First-principles data

| Formula | Case | Theory | Number of excess majority-spin electrons at a distance of 1.6 Å | Number of excess majority-spin electrons at a distance of 1.8 Å | Number of excess majority-spin electrons at a distance of 2 Å | Number of excess majority-spin electrons at a distance of 2.2 Å | Number of excess majority-spin electrons at a distance of 2.4 Å |
|---|---|---|---|---|---|---|---|
| an isolated pair of neutral Cd and Au atoms | lowest electronic state found, spin-unrestricted | scalar-relativistic r2SCAN | 1 | 1 | 1 | 1 | 1 |